Fe2PdPtTe8 in C2/m was studied in v2-sregTM, where its DOS near E_F (about ±0.4 eV) equals 0.531 states/eV per atom, its degree of spin polarisation around E_F equals -28.65 % and its largest local spin magnetic moment μ_spin equals 1.116 μ_B.

Ru5Sn2Si in I4/mmm was studied in BEEF-vdW, where its DOS near E_F (about ±0.4 eV) equals 0.853 states/eV per atom and its largest local spin magnetic moment μ_spin equals 0.502 μ_B.

Ta4ZrTe10 in R3m was studied in r2SCAN meta-GGA, where its DOS near E_F (about ±0.4 eV) equals 0.633 states/eV per atom.

Within AM05, Sr2Cu2O5 in Pbam (-3% uniaxial strain along [001]) is found to have a DOS near E_F (about ±0.4 eV) of 0.511 states/eV per atom.

Within rev-vdW-DF2, Mg3CdSn2S6 in P4mm is found to have a DOS near E_F (about ±0.4 eV) of 0.065 states/eV per atom.

Mg6Pd8ZnCd in Cmmm was studied in DFT-LDA, where its DOS near E_F (about ±0.4 eV) equals 0.294 states/eV per atom.

NbSi6C3Ge4 in R3m was studied in GFN1-xTB (tight binding), where its DOS near E_F (about ±0.4 eV) equals 0.532 states/eV per atom.

CaMgW4O10 in Amm2 was studied in HSE06 hybrid DFT, where its DOS near E_F (about ±0.4 eV) equals 0.240 states/eV per atom.

VSn4S8Se2 in P3m1 was studied in DFT-LDA, where its DOS near E_F (about ±0.4 eV) equals 0.217 states/eV per atom, its degree of spin polarisation around E_F equals 66.77 % and its largest local spin magnetic moment μ_spin equals 1.119 μ_B.

Ti4Ru2Fe4Ir2Zn3Ga in Fmm2 was studied in DFT (PBEsol), where its DOS near E_F (about ±0.4 eV) equals 0.911 states/eV per atom, its degree of spin polarisation around E_F equals -57.55 % and its largest local spin magnetic moment μ_spin equals 1.413 μ_B.

Within r2SCAN meta-GGA, Sc10Bi5Sb3Te2 in Amm2 is found to have a DOS near E_F (about ±0.4 eV) of 0.323 states/eV per atom.

WTa2Al8 in C2/m was studied in HSE06 hybrid DFT, where its DOS near E_F (about ±0.4 eV) equals 0.276 states/eV per atom.

TaNbC2 in Cm was studied in SCAN, where its DOS near E_F (about ±0.4 eV) equals 0.321 states/eV per atom.

Within r2SCAN meta-GGA, MnFe2SiGe in P2/m is found to have a DOS near E_F (about ±0.4 eV) of 0.588 states/eV per atom, a degree of spin polarisation around E_F of -30.78 % and a largest local spin magnetic moment μ_spin of 3.437 μ_B.

Within mBEEF, TiSn3S5Te3 in P3m1 is found to have a DOS near E_F (about ±0.4 eV) of 0.323 states/eV per atom.

YNiAl3 in Pnma was studied in rSCAN, where its DOS near E_F (about ±0.4 eV) equals 0.420 states/eV per atom.

LaY5Sb6 in C2/m was studied in DFT (PBEsol), where its DOS near E_F (about ±0.4 eV) equals 0.177 states/eV per atom.

Ti3Nb2V2N7 in R3m was studied in r2SCAN meta-GGA, where its DOS near E_F (about ±0.4 eV) equals 0.574 states/eV per atom.

Within r2SCAN+D3(BJ), Pd3TaTeSe7 in Pm is found to have a DOS near E_F (about ±0.4 eV) of 0.369 states/eV per atom.

Within DFT (PBEsol), Hf3TaSe8 in R-3m is found to have a DOS near E_F (about ±0.4 eV) of 0.296 states/eV per atom.

Mg6FeCoC8 in P-1 was studied in HSE06 hybrid DFT, where its DOS near E_F (about ±0.4 eV) equals 0.101 states/eV per atom, its degree of spin polarisation around E_F equals 36.54 % and its largest local spin magnetic moment μ_spin equals 2.076 μ_B.

Within DFT-LDA, Ca2Cu6P5 in I4/mmm (-2.4% biaxial strain in the (001) plane, other dimensions held) is found to have a DOS near E_F (about ±0.4 eV) of 0.202 states/eV per atom.

Within r2SCAN meta-GGA, Co2Ni3Pt3Al4 in Pm is found to have a DOS near E_F (about ±0.4 eV) of 0.573 states/eV per atom, a degree of spin polarisation around E_F of -29.69 % and a largest local spin magnetic moment μ_spin of 1.830 μ_B.

Within DFT-LDA, FeIr7 in Fm-3m is found to have a DOS near E_F (about ±0.4 eV) of 0.969 states/eV per atom and a largest local spin magnetic moment μ_spin of 2.475 μ_B.

MgNi8 in I4/mmm (no spin) was studied in N12, where its DOS near E_F (about ±0.4 eV) equals 1.990 states/eV per atom.

Ni5In2 in Cccm (+1.5% biaxial strain in the (001) plane) was studied in r2SCAN meta-GGA, where its DOS near E_F (about ±0.4 eV) equals 0.982 states/eV per atom, its strain energy E_s equals 4.862 meV per atom and its avg. in-plane stress (+ = tension) equals 3.686 GPa.

Within r2SCAN meta-GGA, VPtGa in Cmcm is found to have a DOS near E_F (about ±0.4 eV) of 0.603 states/eV per atom and a largest local spin magnetic moment μ_spin of 1.774 μ_B.

Within DFT-LDA, LaAgSb in P63/mmc (on the lattice of LaCuSb) is found to have a DOS near E_F (about ±0.4 eV) of 0.211 states/eV per atom.

Within r2SCAN meta-GGA, Mo16AgAu in C2/m (-0.8% uniaxial strain along [100]) is found to have a DOS near E_F (about ±0.4 eV) of 0.816 states/eV per atom, a strain energy E_s of 0.543 meV per atom and a uniaxial stress σ (positive in tension) of -1.219 GPa.

Ni4Au3 in I4/mmm (spins ferromagnetic) was studied in DFT (PBEsol), where its DOS near E_F (about ±0.4 eV) equals 1.193 states/eV per atom, its degree of spin polarisation around E_F equals -53.62 %, its Hill shear modulus equals 43.42 GPa, its Hill Young's modulus E_H equals 121.2 GPa, its elastic constant C11 equals 251.3 GPa and its elastic constant C12 equals 162.7 GPa.

Within DFT-LDA, HfTiTa2Se2Te6 in P1 is found to have a DOS near E_F (about ±0.4 eV) of 0.564 states/eV per atom.

9R-BaRuO3 in R-3m (+2% biaxial strain in the (0001) plane) was studied in DFT (PBEsol), where its DOS near E_F (about ±0.4 eV) equals 0.611 states/eV per atom, its strain energy E_s equals 6.751 meV per atom and its avg. in-plane stress (+ = tension) equals 4.190 GPa.